Calculated properties

At the r2SCAN+rVV10 level, polar orthorhombic (Pca21) Hf0.5Zr0.5O2 with Ga on 6.25% of the cation sites, Sc on 6.25% of the cation sites and compensating vacancies on 3.12% of the O sites (stress-free, one quasi-random Hf14Zr14Ga2Sc2O62 cell, uniform polarization reversal with oxygen crossing the cation planes, through Pbcm) (remark: a more distorted form of the stress-free polar phase is lower; includes an atom's hop to another site) shows a volume per cation site at the transition state of 32.74 Å^3 and a computed E_gap (at the transition state) of 4.0 eV.
At the HSE06 on r2SCAN geometries level, an O atom (neighbours Ga at 1.88 Å (which has 4 O), Ga at 1.92 Å (5 O), In at 2.11 Å (4 O); 3.41 Å from the defect) at an O vacancy (charge 0; the missing O was bonded to 2 In and 2 Zn; nearest metals In at 1.8 Å, In at 2.2 Å, Zn at 2.5 Å and Zn at 2.6 Å) in low-density amorphous InGaZnO₄ (5.24 g/cm³) (remark: such values missed their lab check; a learned potential made the glass) shows a C_Q(¹⁷O) of 3.64 MHz and an electric-field-gradient (EFG) asymmetry η of 0.76.